Computed values

Within PBEsol on rescaled r2SCAN geometries, a suspended (001)-oriented film, 1.83 nm in thickness, of ZrSi2 (zirconium disilicide) (space group Cmcm, #63) (10-layer slab) is found to have an electronic density of states at the Fermi energy, N(EF) of 0.290 states/(eV atom).

Within r2SCAN on PBEsol geometries, Pd randomly substituted for Al in Al (aluminum) (space group Fm-3m, #225) (2.9 defects per 100 lattice sites) is found to have an electronic density of states at the Fermi energy, N(EF) of 0.36 states/(eV atom).

Within DFT (r2SCAN), a suspended (100)-oriented film, 3.07 nm in thickness, of CoSi (cobalt monosilicide) (space group P2_13, #198) (56 atomic layers thick, both Co/Si surface layers 1.32 Å above the subsurface Co/Si layer as cut) (remark: magnetic here, unlike the bulk, perhaps spuriously; functionals differ widely on its moments) is found to have an electronic density of states at the Fermi energy, N(EF) of 0.236 states/(eV atom).

Ni randomly substituted for Si in Ni2Si (dinickel silicide) (space group Pnma, #62) (defect site fraction 12.0/100 overall, 36% on Si sites, spin-polarized with FM initial guess) was studied in LDA on PBEsol geometries (remark: a cell changed shape, which a film might not allow), where its electronic density of states at the Fermi energy, N(EF) equals 0.83 states/(eV atom).

Within DFT (PBEsol), Sb randomly substituted for Si in TiSi2 (titanium disilicide) (space group Fddd, #70) (defect-to-lattice-site ratio 11.9:100, corresponding to 18% of the silicon positions) is found to have an electronic density of states at the Fermi energy, N(EF) of 0.23 states/(eV atom).

Randomly placed Si atoms on Y sites in YSi (space group Cmcm) (6.2 per 100 lattice sites, or 12% of the Y sites) was studied in r2SCAN on PBEsol geometries (remark: many defects may have changed form on relaxing), where its electronic density of states at the Fermi energy, N(EF) equals 0.46 states/(eV atom).

An isolated [110] wire in vacuum, 0.55 nm in diameter, of W2N (ditungsten nitride) (space group I4_1/amd, #141) (modeled as a periodic W8N4 cell of 12 atoms) was studied in PBEsol + non-self-consistent spin-orbit coupling on rescaled r2SCAN geometries (remark: partly reconstructed from the ideal cut; functionals differ widely on its moments; its moments gain little, and may vanish with more k-points; run without spin, though it may be magnetic), where its electronic density of states at the Fermi energy, N(EF) equals 0.862 states/(eV atom).

Within r2SCAN on PBEsol geometries, randomly placed Rh atoms on W sites in W (space group Im-3m) (12.0 per 100 lattice sites) is found to have an electronic density of states at the Fermi energy, N(EF) of 0.65 states/(eV atom).